Simulation summary

At the r2SCAN on HSE06 geometries level, the (Hf_Al + H_i) complex in α-aluminum(III) oxide (charge -1, spin 1/2, about C1 symmetry, nucleus: Hf with 1 H at 1.76 Å and 6 O at 2.07 to 2.21 Å, part of the defect and with the most spin) shows a Voronoi spin population of the atom of 0.574 electrons. At the r²SCAN level, an In atom (neighbours O at 2.13, 2.17, 2.17 and 2.22 Å; H at 1.79 Å; nearest metal In at 3.25 Å; 1.79 Å from the defect) at an O vacancy holding one H (charge -1; as H on metal; the missing O was bonded to 2 In, 1 Ga and 1 Zn; nearest metals Ga at 2.1 Å, In at 2.1 Å, Zn at 2.5 Å, In at 2.5 Å and In at 3.6 Å) in amorphous In-Ga-Zn oxide (In:Ga:Zn = 3:2:1) (remark: not checked against measurements; a learned potential made the glass; metals trap two of the electrons, and in HSE06 such forms are almost never as stable as charge +1; includes a lasting rearrangement of the glass; without the cell's charged background, about 0.2 eV higher per unit of positive charge; with the core hole its sign may differ) shows an initial-state contribution to the In 1s binding energy shift from the average over In atoms in the defect-free film of -0.08 eV and an initial-state In 1s core-level shift (CLS) from the same atom's binding energy in the pristine structure of -0.43 eV. At the HISS level, oxygen vacancy near the a-HfO2/a-SiO2 interface (2.0 Å from interface 1 on the amorphous HfO2 side) (remark: one site in one model; a metastable level in HSE06; a nearby site is lower; a lower state of another sort isn't counted; the same calculation in HSE06 missed its lab check) shows an ε(+1/0) − E_VBM, a-HfO2 of 4.38 eV. At the rev-vdW-DF2 level, CCHCHCHC* → CCHCHCC* + H* on the Si-terminated Mo5Si3(110) surface (remark: not checked against measurements) shows a ΔrE for separately adsorbed species of 0.53 eV. At the GGA-PBEsol level, the band of the skeletal bend at Al bonded to four O (mixed with the Ga-O stretch of O bonded to Al, Ga and Zn; the higher in wavenumber of 2 such; one mode per cell) at the reacting site after the step O-AlMe(OiPr)* + H2O → O-Al(OH)(OiPr)* + CH4 (earlier: AlMe2(OiPr) monomer binds at O-H and loses Me as CH4) on a-InGaZnO4 surface at a coverage of 6.9 OH/nm² (lateral cell size 1.2 nm²) (remark: not checked against measurements; one small patch, and a learned potential made the glass; the product may have lower forms; less sure, as it couples to atoms that were held) shows an IIR per cell (E ⊥ surface) of 36 km/mol. According to r2SCAN+rVV10, a Cl atom (in AlCl; bonded to Al) of the adsorbed product of the step O-H* + O-AlMeCl* → (O)2AlCl* + CH4 (earlier: AlMe2Cl monomer binds at O-H and loses Me as CH4) on hydroxylated (0001) slab of hexagonal La2O3 (OH coverage: 10.0 nm⁻²) (θ = 0.83 nm⁻²) (remark: one of several forms of this termination; the surface is metastable, as it has a lower form; the product may have lower forms) has a Cl-Al bond distance of 2.15 angstrom and a z − z(top heavy atom of the adsorbate-free surface) of 2.8 angstrom. According to transition-state theory on RPBE with r2SCAN+rVV10's prefactor, a single Cu adatom on Pt(111) with a quarter monolayer of S (remark: not checked against measurements; the added element's arrangement is assumed) has a rate constant k_hop(25 °C) per path, easiest direction of 2.3e+08 s⁻¹, a rate constant k_hop(100 °C) per path, easiest direction of 1.5e+09 s⁻¹, a rate constant k_hop(250 °C) per path, easiest direction of 1.3e+10 s⁻¹ and a rate constant k_hop(400 °C) per path, easiest direction of 4.2e+10 s⁻¹. At the r²SCAN level, a Cu_Al substitutional defect at the Σ7 (321)[-111] symmetric tilt GB in RuAl (CsCl type) (solute on the roomiest Al site, 1.00 nm² of boundary per solute atom) (remark: not checked against measurements) shows a solute segregation energy, referenced to a substitutional site in bulk RuAl (negative values favour segregation) of -0.26 eV. According to r²SCAN, an O atom (bonded to 1 In and 3 Ga at 1.89 to 2.21 Å) in amorphous phase of In-Ga-Zn-O with 1:4:1 cation stoichiometry (defect-free, melt-quenched sample 8) (remark: such values missed their lab check; a learned potential made the glass) has a C_Q(¹⁷O) of -2.11 MHz and an EFG asymmetry parameter η of 0.32. According to GGA-PBEsol, the band of the Si-O stretch of O bonded to Hf and Si (mixed with the rock of CH3 bonded to C; one mode per cell) at the reacting site after the step O-HfCl3* + iPrOH → O-HfCl2(OiPr)* + HCl (earlier: HfCl4 binds at O-H and loses Cl as HCl) on α-cristobalite SiO2(101) surface with 4.9 single silanol groups per nm² (lateral cell size 1.6 nm²) (remark: another conformer than in r2SCAN+rVV10; the product may have lower forms) has a ⟨d⟩ of the stretching bonds of 1.619 angstrom. According to ωB97M-V//r2SCAN+rVV10, the reaction OH* + H2S → SH* + H2O (surface group's replacement) on OH-covered wurtzite ZnO(0001) with 5.6 bridging OH groups per nm² (1.08 nm² slab cell) (remark: not checked against measurements; a barrierless path may exist; a higher saddle may lie on the way; the polar slab has an unscreened field; the product isn't quite the equation's; the saddle covers only a later part of the step; the saddle covers only part of the step) has an energy barrier of the reverse surface reaction, from adsorbed products of 0.35 eV. At the HSE06 ΔSCF on r2SCAN+rVV10 geometries level, a surface Hf atom (bonded to 6 O, and to Cl of the adsorbate; 3.0 Å below the adsorbate-free surface's top heavy atom) beside intact adsorbed AlMeCl2 on a-HfO2 with OH coverage of 6.7 nm⁻² (θ = 0.84 nm⁻²) (remark: its lab check passed, but had no case like this; one small patch, and a learned potential made the glass; partly dissociated, with a bond stretched by over 18%; less sure for a transition metal in a compound) shows a Hf 4f7/2 relative binding energy (substrate line set to zero) of 0.53 eV.